{"formula": "wurtzite AlN", "sg": "P63mc", "case": "Hf on Al's site next to Li on Al's site, charge +1, spin 1, about Cs symmetry, nucleus: Al with 4 N at 1.87 to 1.91 Å, 1.91 Å from the atom with the most spin, mean of 2 alike", "xc": "PBEsol on HSE06 geometries", "remark": "the isotropic part lacks core polarization", "isotropic component of the aluminum-27 hyperfine interaction [MHz]": -9.87, "²⁷Al dipolar hyperfine coupling b (A_∥ = a_iso + 2b) [MHz]": 0.60}
{"formula": "α-Al₂O₃", "case": "Cl_O-Ga_Al pair, charge +2, spin 1/2, about C1 symmetry, nucleus: Al with 5 O at 1.77 to 2.04 Å and 1 Cl at 2.27 Å, 2.01 Å from the atom with the most spin", "xc": "HSE06", "remark": "the isotropic part lacks core polarization", "isotropic component of the aluminum-27 hyperfine interaction [MHz]": -9.29, "²⁷Al dipolar hyperfine coupling b (A_∥ = a_iso + 2b) [MHz]": 0.77}